In interstitial near the amorphous Al2O3/amorphous InGaZn4O7 interface, 4.6 Å into the amorphous Al2O3 from interface 1, bonded to 5 O at charge +3, bonded to 1 Al + 3 O at charge +1; HISS (remark: one site in one model; one charge is only metastable; includes a wider rearrangement of the stack; not converged with the cell's size; the same calculation in HSE06 missed its lab check); +3/+2 trap level above the valence band edge of amorphous InGaZn4O7 4.35 eV; +3/+1 trap level above the valence band edge of amorphous InGaZn4O7 3.54 eV